the reaction Si2Cl6* → 2 SiCl3* on Si-terminated tetragonal MoSi2(112) precovered with 2.4 (CH3)3CN per nm², 1.65 nm² cell
functional: harmonic transition-state theory on RPBE//rev-vdW-DF2
remark: only an estimate, as no saddle converged; may be too fast, as any rise to the separated fragments isn't counted; the reactant is unbound in this method, so this means little
log10 k_fwd (s⁻¹) at 200 °C: -10.1
log10 k_fwd (s⁻¹) at 300 °C: -5.8
log10 k_fwd (s⁻¹) at 400 °C: -2.8

*CCH2CHCCCHCHC + *O → *CCHCHCCCHCHC + *OH on Ir(100)
functional: harmonic transition-state theory on rev-vdW-DF2
remark: this method missed its lab check on barriers; a much lower path may exist
log₁₀(k1/s⁻¹), forward step, per site with θ = 1 for each adsorbed reactant, T = 200 °C: 0.1
log₁₀(k1/s⁻¹), forward step, per site with θ = 1 for each adsorbed reactant, T = 300 °C: 2.5
log₁₀(k1/s⁻¹), forward step, per site with θ = 1 for each adsorbed reactant, T = 400 °C: 4.2
log10 of the reverse rate constant in s⁻¹ at 300 °C, per site at unit coverages: 0.4

reaction Hf(cyclo[CCHCHCHCH])CpCl* → HfCpCl* + cyclo[CCHCHCHCH]* on Hf/N-terminated HfN(100)
functional: harmonic transition-state theory on optB88-vdW//rev-vdW-DF2
remark: the same calculation in rev-vdW-DF2 missed its lab check on barriers
log10 k_fwd (s⁻¹) at 200 °C: -0.6
log10 k_fwd (s⁻¹) at 300 °C: 1.6
log10 k_fwd (s⁻¹) at 400 °C: 3.2
log10 of the reverse rate constant in s⁻¹ at 300 °C, per site at unit coverages: 7.8

reaction Rh(EtCp)* + O* → Rh(cyclo[C(CHCH3)CHCHCHCH])* + OH* on Rh(100)
functional: harmonic transition-state theory on optB88-vdW//rev-vdW-DF2
remark: the same calculation in rev-vdW-DF2 missed its lab check on barriers; the barrier may be too low, as DFT didn't follow the whole path
log₁₀(k1/s⁻¹), forward step, per site with θ = 1 for each adsorbed reactant, T = 200 °C: 3.8
log₁₀(k1/s⁻¹), forward step, per site with θ = 1 for each adsorbed reactant, T = 300 °C: 5.4
log₁₀(k1/s⁻¹), forward step, per site with θ = 1 for each adsorbed reactant, T = 400 °C: 6.5

reaction Al(CH3CH(CH2)CH3)3Cl* + Ni(tmeda)Cl* → Ni(CH3CH(CH2)CH3)(tmeda)Cl* + Al(CH3CH(CH2)CH3)2Cl* on Al-terminated NiAl(100), tmeda: tetramethylethylenediamine
functional: harmonic transition-state theory on optB88-vdW//rev-vdW-DF2
remark: the same calculation in rev-vdW-DF2 missed its lab check on barriers; close to its periodic image, so may depend on the cell's size; only an estimate, as no saddle converged
log₁₀(k1/s⁻¹), forward step, per site with θ = 1 for each adsorbed reactant, T = 200 °C: -16.2
log₁₀(k1/s⁻¹), forward step, per site with θ = 1 for each adsorbed reactant, T = 300 °C: -11.2
log₁₀(k1/s⁻¹), forward step, per site with θ = 1 for each adsorbed reactant, T = 400 °C: -7.6
log10 of the reverse rate constant in s⁻¹ at 300 °C, per site at unit coverages: 6.6

the reaction TiF4* + Si* → TiF3* + SiF* on Si/Ti-terminated C54-TiSi2(131) (axes a < b < c)
functional: harmonic transition-state theory on r2SCAN+rVV10//rev-vdW-DF2
remark: the same calculation in rev-vdW-DF2 missed its lab check on barriers
log₁₀(k1/s⁻¹), forward step, per site with θ = 1 for each adsorbed reactant, T = 200 °C: 1.3
log₁₀(k1/s⁻¹), forward step, per site with θ = 1 for each adsorbed reactant, T = 300 °C: 3.4
log₁₀(k1/s⁻¹), forward step, per site with θ = 1 for each adsorbed reactant, T = 400 °C: 4.8
log10 of the reverse rate constant in s⁻¹ at 300 °C, per site at unit coverages: 2.9

reaction Ni(CH2CHCH2)2* → Ni(CH2CHCH2)(CH2CHCH)* + H* on Ni-terminated δ-Ni2Si(100) (axes b < a < c) precovered with 5.7 Cl per nm², periodic surface cell of 1.05 square nanometres
functional: harmonic transition-state theory on optB88-vdW//rev-vdW-DF2
remark: the same calculation in rev-vdW-DF2 missed its lab check on clean surfaces' barriers; may be too fast, as any rise to the separated fragments isn't counted
log10 k_fwd (s⁻¹) at 200 °C: 2.5
log10 k_fwd (s⁻¹) at 300 °C: 4.3
log10 k_fwd (s⁻¹) at 400 °C: 5.7
log10 of the reactive sticking coefficient at 300 °C, neglecting site blocking by the layer: -0.4

the reaction Ru(chd)(CO)3* → Ru(chd)(CO)2* + CO* on Ru(10-15) precovered with 5.9 NH per nm², 1.69 nm² cell, chd: 1,3-cyclohexadiene
functional: harmonic transition-state theory on rev-vdW-DF2
remark: this method missed its lab check on clean surfaces' barriers; the layer rearranges into a higher form than its reference, and a lower one may exist; an adsorbed state may be short-lived; the search may have missed a lower arrangement of the layer; may be too fast, as any rise to the separated fragments isn't counted
log10 k_fwd (s⁻¹) at 200 °C: 11.4
log10 k_fwd (s⁻¹) at 300 °C: 11.8
log10 k_fwd (s⁻¹) at 400 °C: 12.0

CH2CH(ads) → CH2(ads) + CH(ads) on η2-phase CuAl(001), Al/Cu-terminated, Miller indices referred to axes b < c < a
functional: harmonic transition-state theory on optB88-vdW//rev-vdW-DF2
remark: the same calculation in rev-vdW-DF2 missed its lab check on barriers
log10 k_fwd (s⁻¹) at 200 °C: -5.6
log10 k_fwd (s⁻¹) at 300 °C: -2.3
log10 k_fwd (s⁻¹) at 400 °C: 0.0
log10 of the reverse rate constant in s⁻¹ at 300 °C, per site at unit coverages: -2.9

reaction Cu(P(CH3)3)(acac)* → Cu(acac)* + P(CH3)3* on Al-terminated θ-CuAl2(001) precovered with 16.4 H per nm², 1.83 nm² cell, acac: acetylacetonate
functional: harmonic transition-state theory on optB88-vdW//rev-vdW-DF2
remark: the same calculation in rev-vdW-DF2 missed its lab check on clean surfaces' barriers; the surface itself rearranges; a bond is so stretched that an adsorbate may be little more than its pieces; the layer rearranges into a higher form than its reference, and a lower one may exist; an adsorbed state may be short-lived; it may split as it lands; the saddle has no imaginary mode on a rigid slab; may include a further rebuilding of the surface; may be too fast, as any rise to the separated fragments isn't counted
log10 k_fwd (s⁻¹) at 200 °C: 3.5
log10 k_fwd (s⁻¹) at 300 °C: 5.0
log10 k_fwd (s⁻¹) at 400 °C: 6.1

Cl loss from adsorbed SiH3Cl to give SiH3* and Cl* on the Ni/Si termination of NiSi(111) after preadsorption of 8.6 CO/nm², periodic surface cell of 1.16 square nanometres
functional: harmonic transition-state theory on r2SCAN+rVV10//rev-vdW-DF2
remark: the same calculation in rev-vdW-DF2 missed its lab check on clean surfaces' barriers; the surface itself rearranges; the barrier may be too high, as the path starts above the reactants' lowest state; the layer rearranges into a higher form than its reference, and a lower one may exist
log10 k_fwd (s⁻¹) at 200 °C: -12.9
log10 k_fwd (s⁻¹) at 300 °C: -8.6
log10 k_fwd (s⁻¹) at 400 °C: -5.6

SiI3N(CH3)2* → N(CH3)2* + SiI3* on Si-terminated Mo5Si3(110)
functional: harmonic transition-state theory on optB88-vdW//rev-vdW-DF2
remark: the same calculation in rev-vdW-DF2 missed its lab check on barriers; the path may rise further; only an estimate, as no saddle converged
log10 k_fwd (s⁻¹) at 200 °C: 11.8
log10 k_fwd (s⁻¹) at 300 °C: 11.8
log10 k_fwd (s⁻¹) at 400 °C: 11.8
log10 of the reverse rate constant in s⁻¹ at 300 °C, per site at unit coverages: -1.4
log10 of the fraction of gas-phase collisions with the surface that lead to reaction at 300 °C: 0.0

CH3CHOH* → CH2CHOH* + H* on Pt(111)
functional: harmonic transition-state theory on r2SCAN+rVV10//rev-vdW-DF2
remark: the same calculation in rev-vdW-DF2 missed its lab check on barriers
log10 k_fwd (s⁻¹) at 200 °C: 6.6
log10 k_fwd (s⁻¹) at 300 °C: 7.7
log10 k_fwd (s⁻¹) at 400 °C: 8.4
log10 of the reverse rate constant in s⁻¹ at 300 °C, per site at unit coverages: 4.4

reaction MoCp(CO)2(NO)* → Mo(CO)2(NO)* + (Cp)* on Mo(321) precovered with 10.8 NH per nm², periodic surface cell of 1.67 square nanometres
functional: harmonic transition-state theory on RPBE//rev-vdW-DF2
remark: the surface itself rearranges; an adsorbed state may be short-lived; it may split as it lands; the barrier may be far too high, as the path may not begin at the reactant's lowest pose; only an estimate, as no saddle converged; may be too fast, as any rise to the separated fragments isn't counted
log10 k_fwd (s⁻¹) at 200 °C: -17.8
log10 k_fwd (s⁻¹) at 300 °C: -12.5
log10 k_fwd (s⁻¹) at 400 °C: -8.8

H loss from adsorbed SiH3Cl to give SiH2Cl* and H* on the Co/Si termination of CoSi(100) after preadsorption of 3.4 CO/nm², periodic surface cell of 1.17 square nanometres
functional: harmonic transition-state theory on r2SCAN+rVV10//rev-vdW-DF2
remark: the same calculation in rev-vdW-DF2 missed its lab check on clean surfaces' barriers; it may split as it lands; the slab's lower magnetic state isn't used
log10 k_fwd (s⁻¹) at 200 °C: 10.1
log10 k_fwd (s⁻¹) at 300 °C: 10.7
log10 k_fwd (s⁻¹) at 400 °C: 11.1

reaction Ni(CH2CHCH2)(Cp)* + H* → Ni(CH2CHCH2)* + CpH* on Al-terminated Ni2Al3(10-11)
functional: harmonic transition-state theory on optB88-vdW//rev-vdW-DF2
remark: the same calculation in rev-vdW-DF2 missed its lab check on barriers; the path may rise further; only an estimate, as no saddle converged
log₁₀(k1/s⁻¹), forward step, per site with θ = 1 for each adsorbed reactant, T = 200 °C: 7.6
log₁₀(k1/s⁻¹), forward step, per site with θ = 1 for each adsorbed reactant, T = 300 °C: 8.3
log₁₀(k1/s⁻¹), forward step, per site with θ = 1 for each adsorbed reactant, T = 400 °C: 8.8
log10 of the reverse rate constant in s⁻¹ at 300 °C, per site at unit coverages: -13.3

Co(CH3N(CH2)CH2CH2N(CH3)CH3)Cl2* → CoCl2* + CH3N(CH2)CH2CH2N(CH3)CH3* on CoSi2(110) (mixed Co/Si termination)
functional: harmonic transition-state theory on r2SCAN+rVV10//rev-vdW-DF2
remark: the same calculation in rev-vdW-DF2 missed its lab check on barriers
log10 k_fwd (s⁻¹) at 200 °C: 9.3
log10 k_fwd (s⁻¹) at 300 °C: 10.2
log10 k_fwd (s⁻¹) at 400 °C: 10.9
log10 of the reverse rate constant in s⁻¹ at 300 °C, per site at unit coverages: 10.6

reaction OH* → H* + O* on Si-terminated IrSi(011) (axes b < a < c) precovered with 15.3 Si per nm², periodic surface cell of 1.57 square nanometres
functional: harmonic transition-state theory on optB88-vdW//rev-vdW-DF2
remark: the same calculation in rev-vdW-DF2 missed its lab check on clean surfaces' barriers; the barrier may be too high, as the path starts above the reactants' lowest state; the surface itself rearranges; the layer is metastable
log10 k_fwd (s⁻¹) at 200 °C: 5.6
log10 k_fwd (s⁻¹) at 300 °C: 6.7
log10 k_fwd (s⁻¹) at 400 °C: 7.5

F loss from adsorbed RhF6 to give RhF5* and F* on the Al/Rh termination of RhAl(110) after preadsorption of 4.0 C2H5/nm², periodic surface cell of 1.01 square nanometres
functional: harmonic transition-state theory on r2SCAN+rVV10//rev-vdW-DF2
remark: the same calculation in rev-vdW-DF2 missed its lab check on clean surfaces' barriers; the layer rearranges into a higher form than its reference, and a lower one may exist; an adsorbed state may be short-lived; it may split as it lands; may be too fast, as any rise to the separated fragments isn't counted
log10 k_fwd (s⁻¹) at 200 °C: 13.0
log10 k_fwd (s⁻¹) at 300 °C: 13.1
log10 k_fwd (s⁻¹) at 400 °C: 13.1

reaction Sc(N(CH3)2)3* → Sc(N(CH3)2)2* + N(CH3)2* on Al/Sc-terminated Al3Sc(111) precovered with 6.9 CH3 per nm², periodic surface cell of 2.03 square nanometres
functional: harmonic transition-state theory on optB88-vdW//rev-vdW-DF2
remark: the same calculation in rev-vdW-DF2 missed its lab check on clean surfaces' barriers; getting through the layer probably has a higher barrier; may be too fast, as any rise to the separated fragments isn't counted
log10 k_fwd (s⁻¹) at 200 °C: -0.1
log10 k_fwd (s⁻¹) at 300 °C: 1.7
log10 k_fwd (s⁻¹) at 400 °C: 2.9
log10 of the reactive sticking coefficient at 300 °C, neglecting site blocking by the layer: -3.4

Si2H6* → SiH3SiH2* + H* step on Si-terminated t-WSi2(112) at a N(CH3)2 precoverage of 4.0 nm⁻², periodic surface cell of 1.24 square nanometres
functional: harmonic transition-state theory on RPBE//rev-vdW-DF2
remark: the reactant is unbound in this method, so this means little
log10 k_fwd (s⁻¹) at 200 °C: -2.6
log10 k_fwd (s⁻¹) at 300 °C: -0.2
log10 k_fwd (s⁻¹) at 400 °C: 1.5

elementary step Al(CH3)F* → Al(CH3)* + F* at the Al/Ru-terminated (110) surface of RuAl
functional: harmonic transition-state theory on optB88-vdW//rev-vdW-DF2
remark: the same calculation in rev-vdW-DF2 missed its lab check on barriers
log10 k_fwd (s⁻¹) at 200 °C: 9.1
log10 k_fwd (s⁻¹) at 300 °C: 10.0
log10 k_fwd (s⁻¹) at 400 °C: 10.6
log10 of the reverse rate constant in s⁻¹ at 300 °C, per site at unit coverages: 13.1

elementary step Nb(CH3)3Cl2* → Nb(CH3)2Cl2* + CH3* over the Si termination of NbSi2(10-12) in the presence of preadsorbed chlorine (7.8 atoms/nm²), periodic surface cell of 1.53 square nanometres
functional: harmonic transition-state theory on RPBE//rev-vdW-DF2
remark: the surface itself rearranges; an adsorbed state may be short-lived; the layer has a lower arrangement that the search missed; DFT didn't follow the whole path; may be too fast, as any rise to the separated fragments isn't counted; the reactant is unbound in this method, so this means little
log10 k_fwd (s⁻¹) at 200 °C: -2.1
log10 k_fwd (s⁻¹) at 300 °C: 0.4
log10 k_fwd (s⁻¹) at 400 °C: 2.2

reaction Ni(CH2CHCH2)(Cp)* → Ni(CH2CCH2)(Cp)* + H* on Si-terminated NiSi2(111) precovered with 2.6 N(CH3)2 per nm², periodic surface cell of 1.15 square nanometres
functional: harmonic transition-state theory on optB88-vdW//rev-vdW-DF2
remark: the same calculation in rev-vdW-DF2 missed its lab check on clean surfaces' barriers; may be too fast, as any rise to the separated fragments isn't counted
log10 k_fwd (s⁻¹) at 200 °C: -2.3
log10 k_fwd (s⁻¹) at 300 °C: 0.5
log10 k_fwd (s⁻¹) at 400 °C: 2.6
log10 of the reactive sticking coefficient at 300 °C, neglecting site blocking by the layer: -5.5